According to RPBE//rev-vdW-DF2, the reaction Ru(CH2CHCH2)2(cod)* → Ru(CH2CHCH2)(cod)* + CH2CHCH2* on Ru(0001) precovered with 7.5 CO per nm² (1.59 nm² cell, cod: 1,5-cyclooctadiene) (remark: the barrier may be too high, as the path starts above the reactants' lowest state; the saddle has no imaginary mode on a rigid slab; a lower path may have been missed; any barrier to entering the layer is left out; the saddle is mainly another motion than the bond's breaking; the top lies below the separated reactants or products) has an E$_{TS}$ − E(gas-phase reactant) of 1.75 eV.